Simulation summary

With r²SCAN, we obtain for a boron-on-nitrogen antisite defect adjacent to magnesium substituting for boron in h-BN (P63/mmc) (at the measured lattice, charge +1, atom: Mg with 5 N at 2.26 to 2.69 Å and 7 B at 2.30 to 2.68 Å, part of the defect) (remark: the vacancy's electrons may be shared out unevenly) a ground-state q_Bader(Mg) of 1.60 e.

Calculations on a Mg atom (bonded to 4 C, and to 3 Mo of the surface) of intact adsorbed MgCp2 on Mo(110) (clean surface) (coverage 0.89 per nm²) with r2SCAN on r2SCAN+rVV10 geometries (remark: partly dissociated, with a bond stretched by over 18%) yield a ground-state partial charge on Mg from Bader analysis of 1.47 e, a final-state partial charge on Mg from Bader analysis, including the charge of the core hole of 0.99 e and an increase in the adsorbate's Bader electron population with the core hole (an overestimate of the charge transfer) of 1.47.

With r²SCAN, we obtain for Ge on Al's site next to Mg on Al's site in wurtzite AlN (P63mc) (charge 0, atom: Mg with 4 N at 2.01 to 2.05 Å, part of the defect) a ground-state q_Bader(Mg) of 1.62 e.

Calculations on one Mg atom on free-standing monolayer 1H-MoSe2 with O in place of one Se of the upper face (where it lands from above) with r2SCAN+rVV10 yield a q_Bader(Mg) of 0.96 e, a Hirshfeld moment on Mg of 0.00 Bohr magnetons, a net magnetic moment (spin) of 0.0 Bohr magnetons and a minimum Mg–O distance of 1.98 angstrom.